| Formula | System | Functional | Remark | Electron affinity (EA) [eV] |
|---|---|---|---|---|
| ScBiSb2Te6 | neutral Te vacancy (site 2 of 6) in a sheet, 20-atom cell | DFT-r2SCAN | doubtful | 4.62 |